With RPBE, we obtain for a single Co adatom on Co(0001) with a quarter monolayer of S (remark: the added element's arrangement is assumed) a distance to the closest Co atom at the transition state for the easiest surface hop of 2.27 Å, an adatom height at the transition state of the easiest hop, relative to the clean surface's outermost atom of 0.23 Å, a Bader charge at the saddle point for the most favorable hop of 0.45 e and an abs(μ_spin) on the adatom (Hirshfeld, easiest-hop saddle) of 2.09 μ_B.